First-principles data

* Co$_{4}$FeY (Cmmm): r²SCAN E$_{form}$ -0.1 eV per atom
* NiAs-type MgPo: r²SCAN E$_{form}$ -0.7 eV per atom
* Ag6V2O7 (P1): r²SCAN E$_{form}$ -1.3 eV per atom
* BaFSbZn (P4/nmm): r²SCAN E$_{form}$ -2.0 eV per atom
* Co$_{2}$CsLaO$_{6}$ (Fm$\bar{3}$m): r²SCAN E$_{form}$ -1.6 eV per atom
* Pt$_{3}$Sb$_{2}$Ti$_{3}$Zn (Imm2): r²SCAN E$_{form}$ -0.9 eV per atom
* GaLi$_{2}$Rh (Fm$\bar{3}$m): r²SCAN E$_{form}$ -0.3 eV per atom
* double perovskite La$_{2}$MgMnO$_{6}$: PBE E$_{form}$ -2.9 eV per atom
* AlNi$_{2}$O$_{6}$Sr (P$\bar{1}$): r²SCAN E$_{form}$ -2.1 eV per atom
* KNb$_{2}$O$_{6}$Rb (P4mm): r²SCAN E$_{form}$ -2.7 eV per atom
* AlLaPtRh (Cmcm): r²SCAN E$_{form}$ -1.1 eV per atom
* F$_{3}$LiV (P6$_{3}$22): r2SCAN+U E$_{form}$ -2.9 eV per atom
* NaLu2HF6 (P3): HSE06 E$_{form}$ -3.5 eV per atom
* BiCdIO$_{2}$ (P4/nmm): r2SCAN+rVV10 E$_{form}$ -1.0 eV per atom
* Na$_{4}$Ni$_{3}$O$_{8}$Te (R$\bar{3}$m): r²SCAN E$_{form}$ -1.5 eV per atom
* LiZrTiAs (P4/nmm): r²SCAN E$_{form}$ -0.7 eV per atom
* EuLi$_{2}$Sn (Fm$\bar{3}$m): r2SCAN+rVV10 E$_{form}$ -0.6 eV per atom
* Pd$_{3}$Te$_{4}$ (R$\bar{3}$m): r2SCAN+rVV10 E$_{form}$ -0.3 eV per atom
* Nb$_{3}$W$_{17}$ (R3m): r²SCAN E$_{form}$ 0.0 eV per atom
* FSeY (Cmcm): r2SCANh E$_{form}$ -3.3 eV per atom
* CoCsO$_{2}$ (P2$_{1}$): r2SCAN+U E$_{form}$ -1.4 eV per atom
* B$_{2}$IrV$_{2}$ (Pnnm): r²SCAN E$_{form}$ -0.8 eV per atom
* Cu$_{2}$InLu$_{2}$ (P4/mbm): r²SCAN E$_{form}$ -0.4 eV per atom
* ScNiSn (P63mc): r²SCAN E$_{form}$ -0.6 eV per atom
* CsF$_{5}$Ti (Fmm2): PBE E$_{form}$ -3.3 eV per atom
* Be$_{2}$FeN$_{2}$ (P$\bar{3}$m1): r²SCAN E$_{form}$ -0.7 eV per atom
* NbI4Br (I4): r2SCAN+rVV10 E$_{form}$ -0.6 eV per atom
* Ca$_{2}$Ni$_{3}$O$_{6}$ (C2/m): r2SCAN+U E$_{form}$ -1.8 eV per atom
* IrPSe (P2$_{1}$3): r2SCAN+rVV10 E$_{form}$ -0.7 eV per atom
* Br$_{6}$RbTeTl (F$\bar{4}$3m): r2SCAN+rVV10 E$_{form}$ -0.9 eV per atom
* Co$_{2}$H$_{13}$Li$_{5}$ (R$\bar{3}$): PBE E$_{form}$ -0.2 eV per atom
* Cl$_{2}$Zr (C2/m): r2SCAN+D4 E$_{form}$ -2.0 eV per atom [experiment: Cl2Zr (phase not stated): formation enthalpy -502 kJ/mol (298.15 K)]